Task: estimate the LDA result for Sc3Zn2Ga (11-20) [P-3m1] (7.0 Å slab).
Answer: electronic DOS in a window of about ±0.2 eV centered on the Fermi energy 0.939 states/eV per atom

Q: What does PBEsol give for Y3Cu [P4/mmm]?
A: The enthalpy of formation is -0.08 eV atom⁻¹.

Q: What does r2SCAN+rVV10 give for Fe6In2Sn3Pb [Imm2] (remark: not the ground state)?
A: The theoretical energy gap is 0.00 eV.

Task: estimate the HSE06 result for the point defect V(Ta)[0] (site 1 of 7) in ordered Ta1.75Nb0.25N [P3m1] (simulation box of 48 atoms).
Answer: electronic DOS in a window of about ±0.4 eV centered on the Fermi energy 0.348 states/eV per atom